Computed values

DFT-LDA predicts that the Ta_Zr defect (12-fold site) in Zr₅Te₄ (space group #87) (10% Ta doping) has an average DOS within approximately ±0.4 eV of the Fermi level of 0.582 states/eV per atom.